Simulation summary

Task: estimate the ωB97M-V//r²SCAN+rVV10 result for NH3 at the mono-F-terminated Si(111) surface, one F per topmost Si (non-dissociative adsorption, θ = 0.87 nm⁻²) (remark: not checked against measurements; an idealized termination).
Answer: E_slab+ads − E_slab − E_ads,free -0.42 eV

Task: estimate the HSE06-D3//r²SCAN+rVV10 result for adsorption system of AlCl3 on hydroxylated Y2O3(111) (bixbyite), 3.1 bridging OH nm^-2 (non-dissociative adsorption, θ = 0.52 nm⁻²) (remark: not checked against measurements; counts from the monomer, though the vapour can be largely dimers).
Answer: E_slab+ads − E_slab − E_ads,free -4.35 eV